[DFT-r2SCAN] LaCu0.375Al0.625O3 in #167, random alloy: avg. NN spacing (Cu–O) = 1.96 Å, avg. NN spacing (Al–O) = 1.91 Å
[DFT-r2SCAN] ZnO0.979Te0.021 in P63mc, random alloy: avg. NN spacing (Zn–O) = 1.98 Å, avg. NN spacing (Zn–Te) = 2.48 Å
[DFT-r2SCAN] La0.267Y0.733Ir3B2 in #191, random alloy: avg. NN spacing (Y–B) = 3.16 Å
[r2SCAN+U] BiFe0.75Al0.25O3 in #161, random alloy: avg. NN spacing (Fe–O) = 2.03 Å, avg. NN spacing (Al–O) = 1.95 Å
[r2SCAN+rVV10] InAlP (In fraction 0.108) in #216, random alloy: avg. NN spacing (In–P) = 2.52 Å, avg. NN spacing (Al–P) = 2.37 Å
[r2SCAN+rVV10] Cd0.625Fe0.375Se in #186, random alloy: avg. NN spacing (Cd–Se) = 2.64 Å, avg. NN spacing (Fe–Se) = 2.46 Å
[r2SCAN+rVV10] In0.233Y0.767Te in #225, random alloy: avg. NN spacing (In–Te) = 3.19 Å, avg. NN spacing (Y–Te) = 3.10 Å
[DFT-r2SCAN] Mg0.233Ca0.767CN2 in #166, random alloy: avg. NN spacing (Mg–N) = 2.25 Å, avg. NN spacing (Ca–N) = 2.45 Å
[DFT-r2SCAN] Ga0.933Ru0.067As in #216, random alloy: avg. NN spacing (Ga–As) = 2.46 Å, avg. NN spacing (Ru–As) = 2.36 Å
[DFT-r2SCAN] CuAl(S0.625Se0.375)2 in #122, random alloy: avg. NN spacing (Cu–S) = 2.31 Å, avg. NN spacing (Cu–Se) = 2.43 Å, avg. NN spacing (Al–S) = 2.28 Å, avg. NN spacing (Al–Se) = 2.38 Å
[DFT-r2SCAN] Sc0.631Y0.369N in Fm-3m, random alloy: avg. NN spacing (Sc–N) = 2.30 Å, avg. NN spacing (Y–N) = 2.38 Å
[r2SCAN+rVV10] HgZnSe (Hg fraction 0.257) in #216, random alloy: avg. NN spacing (Hg–Se) = 2.64 Å, avg. NN spacing (Zn–Se) = 2.45 Å